{"formula": "LiHfRh4Zn2", "sg": "No. 123", "xc": "MS-PBEl", "remark": "doubtful: it includes the strain energy of another functional's geometry", "formation energy [eV/atom]": -0.55}
{"formula": "Co7NiGe4", "sg": "No. 12", "xc": "r2SCAN", "remark": "doubtful: it includes the strain energy of another functional's geometry", "formation energy [eV/atom]": 0.00}
{"formula": "Pb4SnS3Se2", "sg": "No. 139", "xc": "N12", "formation energy [eV/atom]": -0.42}
{"formula": "Au2CdPbS4", "sg": "No. 31", "xc": "PBEsol", "formation energy [eV/atom]": -0.15}